{"compound": "Na3Ca2PdO6", "space_group": "C2/m, #12", "method": "HSE06", "theoretical E_g^dir [eV]": 0.53}
{"compound": "RbKMnF4", "space_group": "I4mm", "method": "HSE06", "theoretical E_g^dir [eV]": 4.99}
{"compound": "CsMnPuI6", "space_group": "P312", "method": "r2SCAN+U+rVV10", "theoretical E_g^dir [eV]": 1.06, "theoretical band gap with SOC [eV]": 0.91}
{"compound": "Ga2TeSe2", "space_group": "I41md", "method": "GW (G0W0 from r2SCAN)", "theoretical E_g^dir [eV]": 3.12, "quasiparticle weight at the valence band maximum": 0.77, "QP renormalization factor Z_CBM": 0.80, "theoretical band gap with SOC [eV]": 2.82, "theoretical minimum direct band gap with spin-orbit coupling [eV]": 2.92}
{"compound": "AgN3O4", "space_group": "Pbca, #61", "method": "HSE06", "theoretical E_g^dir [eV]": 3.47, "theoretical band gap with SOC [eV]": 3.43}
{"compound": "Ba2FeNbO6", "space_group": "P-3m1", "method": "HSE06", "theoretical E_g^dir [eV]": 3.07}
{"compound": "C12H10CuIN6", "space_group": "P-1, #2", "method": "HSE06", "theoretical E_g^dir [eV]": 2.29, "theoretical band gap with SOC [eV]": 2.21, "theoretical minimum direct band gap with spin-orbit coupling [eV]": 2.22}
{"compound": "C10H2Ag4O8", "space_group": "P21/c, #14", "method": "HSE06", "theoretical E_g^dir [eV]": 3.46, "theoretical band gap with SOC [eV]": 3.35}
{"compound": "KTbO2", "space_group": "R-3m", "method": "HSE06", "remark": "4f levels left out", "theoretical E_g^dir [eV]": 5.64}
{"compound": "C8H18I4Si2", "space_group": "P-1, #2", "method": "HSE06", "theoretical E_g^dir [eV]": 3.86, "theoretical band gap with SOC [eV]": 3.76, "theoretical minimum direct band gap with spin-orbit coupling [eV]": 3.76}
{"compound": "Na3Ti2VO6", "space_group": "P-1, #2", "method": "HSE06", "theoretical E_g^dir [eV]": 1.81}
{"compound": "Sc2WO6", "space_group": "P42/mnm, #136", "method": "GW (G0W0 from r2SCAN)", "theoretical E_g^dir [eV]": 4.20, "quasiparticle weight at the valence band maximum": 0.74, "QP renormalization factor Z_CBM": 0.78, "theoretical band gap with SOC [eV]": 4.10, "theoretical minimum direct band gap with spin-orbit coupling [eV]": 4.10}
{"compound": "BaAg2SiSe3S", "space_group": "Cm", "method": "r2SCAN+rVV10", "theoretical E_g^dir [eV]": 1.48}
{"compound": "CuInTiS4", "space_group": "Imma, #74", "method": "HSE06", "theoretical E_g^dir [eV]": 0.58, "theoretical band gap with SOC [eV]": 0.58, "theoretical minimum direct band gap with spin-orbit coupling [eV]": 0.58}
{"compound": "CsMgZnCl5", "space_group": "C2/c, #15", "method": "HSE06", "theoretical E_g^dir [eV]": 5.85, "theoretical band gap with SOC [eV]": 5.83}
{"compound": "CsRbMoSe4", "space_group": "P21/m", "method": "HSE06", "theoretical E_g^dir [eV]": 1.93, "theoretical band gap with SOC [eV]": 1.88}
{"compound": "KAgCdSe2", "space_group": "Cmme, #67", "method": "HSE06", "theoretical E_g^dir [eV]": 2.41, "theoretical band gap with SOC [eV]": 2.17}
{"compound": "Li3MnCl6", "space_group": "P21/c, #14", "method": "HSE06", "theoretical E_g^dir [eV]": 2.20}
{"compound": "Ag2CdSnSe2S2", "space_group": "C2", "method": "HSE06", "theoretical E_g^dir [eV]": 1.02, "theoretical band gap with SOC [eV]": 0.99, "theoretical minimum direct band gap with spin-orbit coupling [eV]": 0.99}
{"compound": "Ca2CuIrO6", "space_group": "C2/m", "method": "HSE06", "theoretical E_g^dir [eV]": 1.45}
{"compound": "Na2SrOsO5", "space_group": "Immm", "method": "HSE06", "theoretical E_g^dir [eV]": 1.40}
{"compound": "Fr2Li2HfPo4", "space_group": "C222, #21", "method": "r2SCAN+rVV10", "theoretical E_g^dir [eV]": 1.97, "theoretical band gap with SOC [eV]": 1.67, "theoretical minimum direct band gap with spin-orbit coupling [eV]": 1.76}
{"compound": "Tc2SbO6", "space_group": "C2/c, #15", "method": "HSE06", "theoretical E_g^dir [eV]": 0.62}
{"compound": "Ni7UO2(BO4)2(BO3)2", "space_group": "Pnnm, #58", "method": "r2SCAN+U", "theoretical E_g^dir [eV]": 1.11, "theoretical band gap with SOC [eV]": 0.96}